1. I⁻ production by DEA to gas-phase GaHI2 with GaHI as the neutral fragment: PBE0-D3(BJ)//ωB97X-D3(BJ) (remark: not checked against measurements) thermochemical threshold energy at 0 K 0.06 eV
2. gaseous FeCp(OH), name: (cyclopentadienyl)(hydroxo)iron: ωB97X-D3(BJ) zero-point energy 2.610 eV
3. pair of neutral Fe and Cu atoms in vacuum, head-on impact, CM-frame energies, lowest electronic state obtained: scalar-relativistic CCSD(T) (remark: not checked against measurements; less sure, as one determinant describes the pair poorly) distance of closest approach (at 100 eV) 0.949 Å
4. Pt2Al3 in P-3m1, randomly distributed Al vacancies, 6.0 defects per 100 lattice sites, i.e. 10% of the Al sublattice: PBEsol typical distance from Pt to the nearest Pt 2.91 Å, typical distance from Pt to the nearest Al 2.49 Å, typical distance from Al to the nearest Al 2.86 Å
5. amorphous InGaZnO4 of low density (5.24 g/cm³), Ga atom (bonded to 5 O; 3.05 Å from the defect) at interstitial H (charge -1; as a hydroxyl; nearest metals Ga at 2.4 Å, Zn at 2.8 Å, In at 2.9 Å, Ga at 3.0 Å and Ga at 3.2 Å): r2SCAN (remark: not checked against measurements; a learned potential made the glass; it may ionize in a larger cell; metals trap two of the electrons, and in HSE06 such forms are almost never as stable as charge +1; includes a lasting rearrangement of the glass; without the cell's charged background, about 0.2 eV higher per unit of positive charge; with the core hole its sign may differ) initial-state Ga 1s binding-energy shift (relative to its element's mean in the defect-free film) -0.31 eV, initial-state Ga 1s binding-energy shift (relative to the same atom without the defect) -0.04 eV
6. dissociative ionization of gas-phase LaCl2I by electron impact to give LaClI⁺ + Cl + 2e⁻: CCSD(T)//ωB97X-D3(BJ) (remark: not checked against measurements) thermochemical threshold energy at 0 K 11.23 eV
7. alpha-quartz silicon(IV) oxide, complex of N incorporated on the O sublattice and As incorporated on the Si sublattice, q = 0: r2SCAN Bader charge of O (one atom 3.9 Å from the defect's centre) -1.61 e
8. otherwise H-covered 4H-SiC(000-1) with bilayer steps, reaction C3H8(g) → CH(CH3)2* + H* (dissociative adsorption; CH(CH3)2 goes to the Si atom and H to the C atom) at an atom of a step's edge and the lower terrace's nearest (bare Si and bare C), 2.62 nm² cell: r2SCAN+rVV10 zero-point correction to the activation barrier (from the adsorbed state) -0.15 eV, zero-point correction to the transition-state energy (relative to the separated reactants) -0.16 eV, zero-point correction to the adsorption energy before reaction 0.00 eV, zero-point correction to the reaction energy (from the separated reactants to the product) 0.00 eV
9. CHCN adsorbed on the W(110) surface: RPBE//rev-vdW-DF2 (remark: the same calculation in rev-vdW-DF2 missed its lab check) formation energy (against CH4(g), NH3(g) and H2(g)) 2.49 eV
10. the reactant complex of the gas-phase reaction WF6 + Si(NH2)3 → WF5 + SiF(NH2)3, doublet; second reactant: a molecular model of a K centre, which is a threefold Si with an unpaired electron; surface modeled: silicon nitride: ωB97X-D3(BJ) W-F distance (bond that the reaction breaks) 1.83 Å, W-F Mayer bond order (bond that the reaction breaks) 1.10, Si-F distance (bond that the reaction forms) 3.40 Å, Si-F Mayer bond order (bond that the reaction forms) 0.00
11. a-Si3N4 with 4.3 NH2/nm² and 4.3 NH/nm², etch step (*N)3Si(NH2) + H2O(g) → (*N)2Si(NH2)(OH) + *NH (H2O breaking the Si-N back bond), surface Si with pre-reaction bonds to N of 1.72, 1.75, 1.77 and 1.77 Å, of which the 1.77 Å one breaks, lateral cell area 1.16 nm²: transition-state theory on HSE06-D3(BJ)//r2SCAN+rVV10 (remark: r2SCAN+rVV10 missed its lab check on barriers; a lower path may exist; its edge-sharing tetrahedra may be unusually reactive; one patch of a glass that a learned potential made; one site of one small amorphous model; the surface is metastable, as it has a lower form) log10 of the rate of crossing the barrier in s⁻¹ (from the gas at 1 Torr, per free site, 25 °C) -28.5, log10 of the rate of crossing the barrier in s⁻¹ (from the gas at 1 Torr, per free site, 250 °C) -15.7, log10 of the rate of crossing the barrier in s⁻¹ (from the gas at 1 Torr, per free site, 600 °C) -8.8, log10 of the rate constant of crossing the barrier in s⁻¹ (from the adsorbed state, 25 °C) -28.1, log10 of the rate constant of crossing the barrier in s⁻¹ (from the adsorbed state, 250 °C) -11.0, log10 of the rate constant of crossing the barrier in s⁻¹ (from the adsorbed state, 600 °C) -1.9
12. dissociation of adsorbed CH3 into adsorbed CH2 and H on the Hf/N-terminated HfN(100) surface: r2SCAN+rVV10//rev-vdW-DF2 (remark: not checked against measurements; the program warned about an electronic state) reaction energy (each species adsorbed separately) 0.50 eV
13. wet-etch reaction in which liquid water breaks the Si-Si bond of silicon modeled as a SiH2(OH)-SiF3 cluster, associative pathway in pure water, 3 extra explicit H2O: ωB97M-V/SMD//B3LYP-D4 (remark: this method missed its lab check; in ωB97M-V/SMD it lies below a neighboring minimum, so is no barrier from that side) Gibbs energy of the second transition state relative to the separated reactants (H transfer, 25 °C) 41.6 kJ/mol, Gibbs energy of the third transition state relative to the separated reactants (Si-Si breaks, 25 °C) 49.1 kJ/mol, Gibbs energy of the fourth transition state relative to the separated reactants (2 H transfers, 25 °C) 23.5 kJ/mol
14. wurtzite GaN with Sc on 8.33% of the cation sites, (0001) film at -1% biaxial strain, one quasi-random Ga44Sc4N48 cell: PBEsol (remark: not checked against measurements) lattice constant a 3.178 Å, lattice constant c 5.229 Å
15. unsupported ultrathin film of rutile-phase GeO2 (P42/mnm) consisting of 5 cation planes parallel to (101), zero adsorbate coverage: one-shot HSE06 on r2SCAN+rVV10 orbitals and geometries (remark: not checked against measurements; the k-mesh can miss a band edge) electron affinity (from the bulk band edge, mean of both faces) 5.01 eV
16. HCl/hydroxylated m-HfO2(001), θ(HCl) = 1.9 nm⁻², bridging OH before adsorption 7.6 nm⁻², surface unit cell of 1.05 nm²: r2SCAN+rVV10 (remark: from a provisional projection) mean ICOHP of the intact back bonds to Hf before the modification (surface O bonded to 1 H of the added atoms) -6.67 eV, mean ICOHP of the intact back bonds to Hf after the modification (surface O bonded to 1 H of the added atoms) -4.41 eV
17. AlH2(N(CH3)2)/Al3Sc(111) (Al/Sc termination): r2SCAN+rVV10//rev-vdW-DF2 (remark: the same calculation in rev-vdW-DF2 missed its lab check on binding energies) harmonic free energy of adsorption at 10 Pa (200 °C) -0.80 eV, harmonic free energy of adsorption at 10 Pa (300 °C) -0.52 eV, harmonic free energy of adsorption at 10 Pa (400 °C) -0.25 eV
18. Pca2₁ Hf0.5Zr0.5O2 with 9.38% Pb on cation sites, compensated by vacancies on 4.69% of O sites, zero external stress, random alloy modelled by one Zr15Hf14Pb3O61 SQS: r2SCAN+rVV10 density 8.295 g/cm³, effective polar phonon frequency 286 cm-1
19. tellurium-doped silicon (Fd-3m) with a substitutional dopant concentration of 7.7×10²⁰ cm⁻³ (1.56 at.%), periodic neutral impurities, r2SCAN lattice of the undoped host: r2SCAN (remark: not checked against measurements) change from spin-orbit coupling in the Fermi level's depth in the band (undoped host with as many electrons in rigid bands) 0.000 eV
20. amorphous In-Ga-Zn oxide (In:Ga:Zn = 4:1:1), In atom (bonded to 6 O at 2.07 to 2.43 Å), defect-free, quenched sample 1: LAK on r2SCAN geometries (remark: such values missed their lab check, which had only other elements; a learned potential made the glass) quadrupole coupling C_Q of ¹¹⁵In 255 MHz
21. triply charged cation [Hf(OH)(H2O)7]³⁺ in water, DD-8 geometry, singlet: B3LYP-D4/C-PCM with no outer waters highest harmonic wavenumber 3821 cm-1
22. short-circuited Mo(110)/Hf0.5Zr0.5O2(001)/Mo(110) capacitor with a polar Pca2_1 film, 4 cation planes thick, ordered alloy, bcc Mo strained to fit the film, abrupt single-domain model, polarization counted from cubic fluorite, planes counted from the interface that the polarization points away from: r2SCAN+rVV10 (remark: not checked against measurements) density of states at the Fermi level in cation plane 1 0.099 per eV per cation, density of states at the Fermi level in cation plane 2 0.0068 per eV per cation, density of states at the Fermi level in cation plane 3 0.0090 per eV per cation, density of states at the Fermi level in cation plane 4 0.17 per eV per cation
23. gaseous iodomethane (CH3I), I atom (bonded to C), in the isolated-molecule limit: PBEsol ΔSCF on r2SCAN+rVV10 geometries core-level I 3d5/2 binding energy (from the vacuum level, calibrated to one measured line) 626.76 eV, core-level I 3d5/2 binding-energy shift (relative to I bonded to H in gaseous HI) -0.80 eV
24. cation-deficient wurtzite ZnO with 4.17% of cation sites vacant to compensate Al on 8.33% of cation sites, zero external stress, random alloy modelled by one Zn42Al4O48 SQS: r2SCAN+rVV10 (remark: not checked against measurements) static permittivity perpendicular to c (at fixed strain) 8.42, static permittivity along c (at fixed strain) 9.46
25. the aqueous reaction HF + SiH(SiH3)(OSiH3)2 → SiF(SiH3)(OSiH3)2 + H2, undissociated molecules at 1 mol/L in pure water, no explicit solvent: DLPNO-CCSD(T)/CBS//B3LYP-D4 plus ωB97M-V/SMD solvation (remark: checked against only a few measurements; the continuum hydrates HF too weakly) Gibbs energy of reaction at 25 °C -125.7 kJ/mol
26. amorphous In-Zn oxide (In:Zn = 1:5), Zn atom (neighbours O at 1.95, 1.98, 2.01 and 2.26 Å; nearest metal Zn at 2.83 Å; 2.08 Å from the defect) at an O vacancy (charge +1; the missing O was bonded to 2 In and 2 Zn; nearest metals In at 2.0 Å, Zn at 2.1 Å, In at 2.5 Å, Zn at 2.6 Å and Zn at 3.4 Å): HSE06 on r2SCAN geometries (remark: not checked against measurements; a learned potential made the glass; it may ionize in a larger cell; the isotropic part lacks core polarization; this form is never the stable one in HSE06) isotropic ⁶⁷Zn hyperfine coupling 15.5 MHz, principal ⁶⁷Zn hyperfine value (smallest in size) 14.1 MHz, principal ⁶⁷Zn hyperfine value (middle in size) 14.9 MHz, principal ⁶⁷Zn hyperfine value (largest in size) 17.6 MHz
27. glassy Si4O5N2, one H2O molecule, transition state at the bottleneck of one cell, in a ring of 8 Si, 3 N and 5 O atoms, centered 2.07 Å from the nearest atom of the unperturbed glass, shortest contact H–O 1.73 Å: r2SCAN+rVV10 (remark: a learned potential made the glass; for the intact gas, which may also react with the glass; a lower path may be missing) harmonic wavenumber of the guest with the glass held still (highest mode) 3670 cm-1, harmonic wavenumber of the guest with the glass held still (2nd highest mode) 3590 cm-1, harmonic wavenumber of the guest with the glass held still (3rd highest mode) 1670 cm-1, harmonic wavenumber of the guest with the glass held still (4th highest mode) 730 cm-1, harmonic wavenumber of the guest with the glass held still (5th highest mode) 660 cm-1, harmonic wavenumber of the guest with the glass held still (6th highest mode) 430 cm-1
28. amorphous In-Ga-Zn oxide (In:Ga:Zn = 2:1:1), O atom (bonded to 1 In, 2 Ga and 1 Zn at 1.85 to 2.24 Å), defect-free, quenched sample 2: r2SCAN with semicore states (remark: such values missed their lab check; a learned potential made the glass) quadrupole coupling C_Q of ¹⁷O 2.77 MHz
29. wurtzite AlN with B on 20.8% of the cation sites, stress-free, one quasi-random Al38B10N48 cell: r2SCAN (remark: the same calculation in r2SCAN+rVV10 missed its lab check) optical permittivity perpendicular to c 4.35, optical permittivity along c 4.52
30. amorphous InGaZnO_x (In/Ga/Zn molar ratio 3/1/2), In atom (neighbours O at 2.18, 2.18, 2.23, 2.25, 2.25 and 2.32 Å; nearest metal Ga at 3.05 Å; 2.59 Å from the defect) at interstitial H (charge +1; as a hydroxyl; nearest metals In at 2.6 Å, In at 2.6 Å, In at 2.7 Å, In at 3.1 Å and In at 3.3 Å): HSE06 on r2SCAN geometries (remark: such values missed their lab check, which had only other elements; a learned potential made the glass) quadrupole coupling C_Q of ¹¹⁵In 127 MHz, field-gradient asymmetry η 0.62
31. an O vacancy near the interface of amorphous HfO2 on amorphous Al2O3, 0.5 Å into the amorphous Al2O3 from interface 2, at a site bonded to 2 Al + 1 Hf: HSE06 (remark: one site in one model) net spin moment (charge state +2) 0.00 μB, shortest distance across the vacancy, Al-Hf (charge state +2) 3.26 Å
32. gaseous Ni(dmamp)⁻, triplet, anion of: (1-dimethylamino-2-methyl-2-propoxo)nickel: PBE0-D3(BJ)//ωB97X-D3(BJ) (remark: the singlet is spin-contaminated, so the true gap is probably about twice this; a ground state's spin is unsure) electronic energy of the singlet relative to the triplet 0.18 eV